[GGA-PBEsol] Pd5InSe (P4/mmm), S(Se) defect, 1 out of 4: electronic DOS in a window of about ±0.4 eV centered on the Fermi energy = 0.423 states/eV per atom
[r2SCAN+SOC] Ti4SiC2Sb (P-6m2): electronic DOS in a window of about ±0.4 eV centered on the Fermi energy = 0.501 states/eV per atom
[GGA-PBEsol] Hf6CuGa2 (P-62m), neutral Ga vacancy, 27-atom cell: electronic DOS in a window of about ±0.4 eV centered on the Fermi energy = 0.968 states/eV per atom
[HSE] Au6CuAl2 (Fmmm), Ge(Al) defect, 1 out of 6: electronic DOS in a window of about ±0.4 eV centered on the Fermi energy = 0.259 states/eV per atom
[r²SCAN] ordered Mg0.5Cd0.5Te (C2/m), neutral Cd(Te) defect (next to 4 Cd and 2 Mg), 48-atom supercell: electronic DOS in a window of about ±0.4 eV centered on the Fermi energy = 0.103 states/eV per atom
[r²SCAN] ordered Hf0.25Zr0.75Re2 (P3m1): electronic DOS in a window of about ±0.4 eV centered on the Fermi energy = 0.842 states/eV per atom, HfRe2–ZrRe2 mixing energy (P63/mmc endmembers as reference) = 0.289 meV per atom
[v2-sregTM] W7Mo5 (Cmmm): electronic DOS in a window of about ±0.4 eV centered on the Fermi energy = 0.546 states/eV per atom
[r²SCAN] MnGaGe (P4/nmm), Sb substituting for Ge, 1 in 8: electronic DOS in a window of about ±0.4 eV centered on the Fermi energy = 0.441 states/eV per atom, spin polarization near the Fermi level = -26.66 %, maximum atom-resolved spin moment = 3.441 μ_B